compound & space group & system & method & remark & result \\
\hline
bare cubic TaN(100), distorted & - & surface Ta atom (bonded to 5 N, and to Cl and Mo of the adsorbate; 0.5 Å below the adsorbate-free surface's top heavy atom; one of 2 alike) beside reacted MoOCl4 (split into Cl4Mo (on N and Ta) and O (on Ta)), coverage 0.65 per nm² & PBEsol ΔSCF on r2SCAN+rVV10 geometries & its lab check passed, but had no case like this; the thin slab distorts; the surface is metastable, as it has a lower form; the slab is probably too thin, so it may be 0.4 eV off; other products may be lower & Ta 4f7/2 CLS relative to the substrate component 0.00 eV \\
amorphous In-Zn-O with In:Zn = 1:3 & - & random atom, defect-free & HSE06 ΔSCF on r2SCAN geometries & not checked against measurements; a learned potential made the glass & ΔE$_{B}$(Zn 2p) relative to the Zn average in the defect-free film (mean of the 10 sites coordinated to 4 O) -0.04 eV; ΔE$_{B}$(Zn 2p) relative to the Zn average in the defect-free film (mean of the 4 sites coordinated to 5 O) 0.01 eV \\
Rh(C$_{2}$H$_{4}$)$_{2}$(2,4-pentanedionate) adsorbed on Rh(111) with a precoverage of 5.7 NH per nm² & - & 1.57 nm² cell, acac: acetylacetonate & rev-vdW-DF2 & - & length of the longest Rh-C bond within the adsorbed species 2.13 angstrom; longest intra-adsorbate C-C bond length 1.50 angstrom; d(Rh–O) in the adsorbate 2.04 angstrom; d(C–O) in the adsorbate 1.29 angstrom \\
bare Ta(110) & - & reaction WF5* → WF4* + F* (further dissociation; following WF6 → WF5* + F*; the grafted W is bonded to four Ta of the surface), 1.23 nm² cell & RPBE//r2SCAN+rVV10 & not checked against measurements; the starting surface has a lower form & reverse activation energy 1.34 eV \\
bare Ir(111) & - & band of the Si-H stretch of SiH bonded to three Ir (one mode per cell) at the reacting site after the step SiH2Cl* → SiH2* + Cl* (earlier: SiH2Cl2 dissociates at its bond to Cl), 1.0 nm² cell & r2SCAN+rVV10 & such values missed their lab check in r2SCAN+rVV10; one H had left the Si atom beforehand, which the equation doesn't show; the product may have lower forms & vibrational frequency in the harmonic approximation 2213 cm⁻¹; anharmonic frequency (Morse estimate) 2130 cm⁻¹; ν̃_harm with H replaced by ²H 1595 cm⁻¹ \\
reaction Ti(C6H6)2(g) + Si2H6(g) → TiSi2(s) + C6H6(g) + 3 C2H2(g) + 3 H2(g) & - & - & optB88-vdW//rev-vdW-DF2 & this method missed its lab check, putting depositions too far uphill & electronic contribution to the reaction energy 5.23 eV; free energy of reaction, ΔG$_{r}$, at 200 °C and a partial pressure of 1 bar for each gas 1.58 eV; free energy of reaction, ΔG$_{r}$, at 300 °C and a partial pressure of 1 bar for each gas 0.90 eV; free energy of reaction, ΔG$_{r}$, at 400 °C and a partial pressure of 1 bar for each gas 0.20 eV \\
a-InGaZnO$_{4}$ model prepared by cooling at 3 K/ps & - & O atom (neighbours In at 2.08 Å (which has 5 O), In at 2.10 Å (4 O), In at 2.17 Å (6 O); 2.85 Å from the defect) at an O vacancy (charge 0; the missing O was bonded to 1 In, 1 Ga and 2 Zn; nearest metals Ga at 1.7 Å, Zn at 1.7 Å, In at 2.6 Å, Zn at 2.8 Å and Ga at 3.7 Å) & r2SCAN with half a core hole & such values missed their lab check; a learned potential made the glass & O K-edge XAS onset shift vs. the same atom in the defect-free structure -1.18 eV; O K-edge absorption centroid shift relative to the same atom without the defect -0.12 eV \\
antipolar Pbca phase of ZrO$_{2}$ with Ga substituted on 6.25% of the cation sites and 1.56% of the O sites vacant for charge compensation & - & epitaxially strained to the (001) plane of the polar phase at 0% biaxial strain, in its own lowest-energy orientation, single Zr$_{30}$Ga$_{2}$O$_{63}$ SQS & HSE06 on r2SCAN+rVV10 geometries & not checked against measurements & calculated VBM–CBM gap (counting any defect levels) 5.2 eV \\
amorphous 1:1:2 indium-gallium-zinc oxide & - & O atom (neighbours Zn at 1.97 Å (which has 4 O), Zn at 2.03 Å (4 O), In at 2.08 Å (5 O), In at 2.15 Å (5 O)), defect-free, melt-quenched sample 8, broadened by 1 eV, energy scale aligned to the experimental peak of ZnO & LAK with a full core hole on r2SCAN geometries & such values missed their lab check; a learned potential made the glass & O K-edge XANES onset energy at σ = 0.25 Mb 531.61 eV; O K-edge XAS intensity-weighted average energy (IWAE, 528–548 eV) 538.54 eV; O K-edge XAS peak position (1st of 3 peaks) 534.4 eV; energy of the 2nd of 3 maxima in the oxygen K-edge X-ray absorption spectrum 538.5 eV; photon energy at the 3rd of 3 O K-edge absorption maxima 543.0 eV \\
Si0.5Ge0.5(100)-(2×1), with one H on each dimer atom & - & etch step H2O2(g) → H2O (near the surface, with no covalent bond to it) + O (on the site's own Ge and its neighbour Si), with the surface's Ge-Si (the named bond) parted (the first reaction of H2O2 near the Ge-Si dimer bond of (*Si)2(*SiH)GeH), near the site: one Si atom starts bonded to H at 1.49, Ge at 2.38, Ge at 2.39, Ge at 2.44 Å, 1.22 nm² cell & HSE06-D3(BJ)//r2SCAN+rVV10 & r2SCAN+rVV10 missed its lab check on barriers; another bond may react more easily; one random arrangement of the alloy & activation energy from the adsorbed state 1.06 eV; E$_{TS}$ relative to the separated reactants 0.84 eV; reverse activation energy 5.42 eV; overall barrier (largest rise from any state to a later one) 1.06 eV \\
α-cristobalite SiO$_{2}$(101) with 4.9 × 10¹⁴ NH$_{2}$ cm⁻² & - & etch step (*O)Si(OH)3 + H2O(g) → *OH + Si(OH)4(g) (H2O breaking the last Si-O back bond; once the site has reacted with 2 H2O), simulation box with 1.63 nm² in-plane area & HSE06-D3(BJ)//r2SCAN+rVV10 with a CCSD(T) cluster correction & not checked against measurements; the surface is metastable, as it has a lower form & adsorption energy ΔE$_{ads}$ of the unreacted species (more negative = more strongly bound) -0.62 eV; relative energy of the separated products (separated reactants = 0) 0.73 eV; reaction energy from separated reactants to adsorbed products -0.57 eV; E$_{des}$ of the gaseous product 1.29 eV \\
perovskite SrZrO3 with 1 Zn for Zr and 2 Nb for Zr in 8 formula units & - & lowest arrangement found, stress-free, space group P-1 & GGA-PBEsol & not checked against measurements & lowest non-acoustic phonon frequency at the gamma point (40-atom cell, LO-TO splitting omitted) 64 cm⁻¹; highest zone-centre optical phonon frequency in the 40-atom cell without LO-TO splitting 794 cm⁻¹ \\
MgZnO2 (Pmc21) with W on 6.25% of the Mg sites (1.3×10²¹ cm⁻³) & - & ordered alloy, periodic array of neutral dopants, at the undoped r2SCAN lattice, site symmetry m, no spin-orbit coupling & HSE06 on r2SCAN geometries & not checked against measurements; another form is close in energy, and other methods may prefer it & calculated E$_{g}$ between filled and empty bands (doped supercell, sampled k-points) 0.944 eV \\
gas-phase dissociative ionization e⁻ + B(NH2)(NHtBu)2 → B(NH2)(NHtBu) + NHtBu⁺ (rearranged) + 2 e⁻ & - & - & ωB97M-V//ωB97X-D3(BJ) & not checked against measurements & thermodynamic threshold (T = 0 K) 9.95 eV \\
Ga$_{2}$O$_{3}$ (amorphous) & - & O atom (bonded to 3 Ga; 3.61 Å from the defect) at interstitial H (charge +1; as a hydroxyl; nearest metals Ga at 2.5 Å, Ga at 2.5 Å, Ga at 2.7 Å, Ga at 2.9 Å and Ga at 3.1 Å) & HSE06 on r2SCAN geometries & such values missed their lab check; a learned potential made the glass & ¹⁷O quadrupole coupling C_Q (eQV_zz/h) 6.59 MHz \\
germanium at the coincidence-lattice interface of rhodium (111) with the titanium-terminated (111) face of TiN & - & one impurity atom per 1.00 nm², near-coincidence match of 16:13 surface cells, in-plane rotation 13.9°, misfit accommodated by straining TiN -0.4% and -0.4% & r²SCAN & this method missed its lab check; an idealized interface, with no sites tried inside the TiN; the conductor would break within itself first & Rice-Wang embrittlement energy per solute atom, signed negative for embrittlers and positive for cohesion enhancers, solute ending up on the Rh fracture surface -0.90 eV; work of separation with solute minus that without, per area (solute on the Rh side of the fracture) -0.14 J/m2 \\
the aqueous cleavage of the Ge-O bond of Ge(SiH3)3-OH (a cluster model of SiGe) by H2O2 (keeping its O-O bond) & - & 3 further explicit waters, etchant at 1 mol/L, direct path with no adduct & B3LYP-D4/C-PCM & this method missed its lab check & free energy difference at 25 °C between the two points that fix the ωB97M-V barrier (upper minus lower) 98.7 kJ mol⁻¹ \\
OsSi & Pm$\bar{3}$m, No. 221 & freestanding 0.42 nm thick membrane with (110) surface orientation, made, conduction along [001] at 300 K, 2 atomic planes thick & PBEsol + non-self-consistent spin-orbit coupling on rescaled r2SCAN geometries & not checked against measurements & ballistic electrical conductance per unit width with a rigid -0.2 eV shift of the Fermi level 4.70 G₀/nm; ballistic electrical conductance per unit width with a rigid -0.1 eV shift of the Fermi level 3.66 G₀/nm; ballistic electrical conductance per unit width with a rigid +0.1 eV shift of the Fermi level 5.43 G₀/nm; ballistic electrical conductance per unit width with a rigid +0.2 eV shift of the Fermi level 5.39 G₀/nm \\
amorphous 2:1:3 indium-gallium-zinc oxide & - & In atom (with a share of the trapped electrons; neighbours O at 2.10, 2.10 and 2.38 Å; nearest metal Zn at 2.64 Å; 1.61 Å from the defect) at an O vacancy (charge 0; the missing O was bonded to 2 In and 2 Zn; nearest metals In at 1.6 Å, Zn at 1.8 Å, In at 2.3 Å, Zn at 2.5 Å and Zn at 3.4 Å) & HSE06 ΔSCF on r2SCAN geometries & not checked against measurements; a learned potential made the glass & In 3d XPS binding energy shift vs. the mean over In atoms in the defect-free film -0.28 eV \\
monoclinic ZrO$_{2}$ & - & Ga atom occupying a Zr lattice site neighboring a Ti atom occupying a Zr lattice site, charge 0, spin 1/2, about C1 symmetry, nucleus: O with 1 Ga at 1.99 Å and 3 Zr at 2.22 to 2.40 Å, 2.59 Å from the atom with the most spin & DD-PBE0 on HSE06 geometries & a lower, rearranged state exists & ¹⁷O isotropic hyperfine coupling constant -8.98 MHz; electron–nuclear dipolar coupling constant T for ¹⁷O (A∥ = A$_{iso}$ + 2T) -9.47 MHz; ¹⁷O NQCC -2.81 MHz; N↑ − N↓ in the atom's Voronoi cell 0.054 electrons \\
N vacancy with added F near the interface of Si$_{3}$N$_{4}$ on the polar faces of GaN & - & depth 5.1 Å in a-Si$_{3}$N$_{4}$ from interface 1 with the Ga face (0001) of GaN & HSE & one site in one model & net spin magnetic moment in charge state +2 0.00 Bohr magnetons; shortest interatomic distance from the F atom to a bonded neighbour, Si, charge state +2 1.600 angstrom; IAO-based partial atomic charge on F at total charge +2 -0.53 e \\
thermal MoSi$_{2}$ ALD on the Si termination of hexagonal MoSi$_{2}$(10$\bar{1}$1) with MoCl$_{4}$ in the first half-cycle and SiH$_{3}$Cl in the second & - & doses: 10 Pa for 2 s then 100 Pa for 10 s, with 5 s purges & a mean-field microkinetic model on r2SCAN+rVV10//rev-vdW-DF2 (worse than guessing on published processes) & this model missed its lab check; some by-products' volatility is assumed; saturation is unsure, as dense layers rebuild the surface; no growth of MoSi2; that may be false, as this functional puts deposition too far uphill & net areal density of Mo atoms added per cycle at 100 °C 0.00 atoms/nm²; net areal density of Si atoms added per cycle at 100 °C 0.00 atoms/nm² \\
monoclinic P21/c Hf$_{0.5}$Zr$_{0.5}$O$_{2}$ with 18.8% cation-site Pr doping and 4.69% of O sites vacant for charge compensation & - & σ = 0, single SQS configuration, Hf$_{13}$Zr$_{13}$Pr$_{6}$O$_{61}$ & r2SCAN+rVV10 & the monoclinic phase is strongly distorted & effective CN of O 3.2; average bond length l$_{av}$ of O 2.149 angstrom \\
polar orthorhombic (Pca21) HfO2 with Y on 6.25% of the cation sites and compensating vacancies on 1.56% of the O sites & - & clamped to the polar phase's (001) plane at -3% biaxial strain, in its own lowest orientation, one quasi-random Hf30Y2O63 cell & r2SCAN+rVV10 & - & volume/cation 32.95 Å³; half the trace of the in-plane stress tensor (tensile positive) -5.3 GPa \\